Calculated properties

tetragonal LaLiIn$_5$ (space group P4/mmm)
functional: PBEsol
volume: 24.5 A^3/atom

monoclinic PbGeAs$_4$Te$_8$ (space group Cm)
functional: HSE06
remark: doubtful: the gap is so narrow that the bands may be crossed or inverted
calculated energy gap: 0.04 eV

orthorhombic Sc$_5$ZrRh$_6$ (space group Cmmm), (0 1 0) facet, slab thickness = 13.5 Å
functional: HSE06
mean density of states in a window of roughly ±0.2 eV centred on E$_F$: 0.523 states/eV per atom

monoclinic cesium plutonyl chloride (Cs$_2$PuO$_2$Cl$_4$) (space group C2/m)
functional: vdW-DF2
largest local magnetic moment (spin contribution): 2.175 μB

tetragonal Sc$_3$Ru$_2$Cu (space group P4/mmm), Ni on the Ru site, dopant: Ni, 12.5%
functional: HSE06
mean density of states in a window of roughly ±0.4 eV centred on E$_F$: 0.439 states/eV per atom

monoclinic ZrNbNO$_3$ (space group P2$_1$), (1 0 0) facet, slab thickness = 14.9 Å
functional: MACE-MPA-0 (machine-learned potential)
surface formation energy: 1.20 J/m^2

monoclinic W$_2$P$_3$ (space group C2/m), neutral interstitial O atom, supercell of 30 atoms, under tungsten-rich conditions
functional: r2SCAN
defect formation enthalpy ΔH$_f$: 0.41 eV

PdAuIn2 (space group P-3m1), (10-10) surface, 7.3 Å film
functional: r²SCAN+SOC
remark: doubtful: it includes the strain energy of another functional's geometry
surface formation energy: 0.76 J/m^2

tetragonal Zn$_3$SnSe$_4$ (space group I$\bar{4}$2m)
functional: HSE06
volume: 26.4 A^3/atom

Mn2SbVO6 (space group P21/c), (010) surface, 5.4 Å film
functional: r²SCAN+rVV10
remark: not the ground state; doubtful: it includes the strain energy of another functional's geometry
surface formation energy: 0.77 J/m^2

orthorhombic ordered Cd$_{0.2}$Hg$_{0.2}$Zn$_{0.6}$Se (space group Imm2), (1 0 0) facet, slab thickness = 6.2 Å
functional: HSE03
calculated energy gap: 1.95 eV

monoclinic ordered Cd$_{0.25}$Hg$_{0.25}$Zn$_{0.5}$S$_{0.75}$Se$_{0.25}$ (space group Cm)
functional: WC
remark: doubtful: it includes the strain energy of another functional's geometry
formation energy per atom: -0.58 eV/atom

orthorhombic V$_3$C$_2$ (space group Cmcm)
functional: PBEsol
θ$_D$ from the mean sound velocity: 840.5 K

tetragonal In$_5$Al$_2$PAs$_6$ (space group I$\bar{4}$m2), neutral In antisite on the As site (site 1 of 3), 28 atoms per supercell, pure elements as reference
functional: PET-OMat-S (machine-learned potential)
defect formation enthalpy ΔH$_f$: 2.39 eV

NbWIrO9 (space group P3), neutral H interstitial, 36-atom cell, from the pure elements
functional: PET-OMAD-S (machine-learned potential)
defect formation enthalpy ΔH$_f$: -1.69 eV

layered LiRhO$_2$ (space group R$\bar{3}$m), Cd on the Li site, site fraction 1/13
functional: PBEsol
substitution energy E$_{sub}$: 4.02 eV